4H-SiC, Co incorporated on the Si sublattice (CoSi), 4H polytype, charge -1, spin 2, on the hexagonal site of Si, about Cs symmetry, nucleus: C with 4 Si at 1.88 to 1.89 Å, 4.77 Å from the atom with the most spin, mean of 2 alike / HSE06 (remark: the ground state is unsure) / ¹³C Fermi contact term a 2.29 MHz / dipolar part of the ¹³C hyperfine interaction, (A∥ − A_iso)/2 0.48 MHz / atomic spin population (Voronoi partitioning) 0.013 electrons / s-projected spin magnetization within the atom's PAW sphere 0.002 electrons / p contribution to the site's PAW-sphere spin magnetisation 0.006 electrons